DFT results

With GGA-PBE, we obtain for Ca3TiCAs2 in P-6m2 (at 1 GPa) (remark: not the ground state) a DOS within ~0.2 eV of E$_F$ of 0.560 states/eV per atom, a spin polarization ratio near the Fermi energy of 9.24 % and a maximum local spin moment of 0.557 Bohr magnetons. With DFT-LDA, we obtain for GeSiCSn in R3m a DOS within ~0.2 eV of E$_F$ of 0.366 states/eV per atom and a Fermi velocity averaged over the Fermi surface of 8.826 10⁵ m/s. With WC, we obtain for ScAg$_2$Mg in Fm$\bar{3}$m (-2.4% biaxial strain in the (110) plane) a DOS within ~0.2 eV of E$_F$ of 0.657 states/eV per atom and a Fermi velocity averaged over the Fermi surface of 5.148 10⁵ m/s. Calculations on Pd$_3$Au$_3$Sn$_2$ in Pmm2 (at 12 GPa) with GGA-PBEsol yield a DOS within ~0.2 eV of E$_F$ of 0.367 states/eV per atom.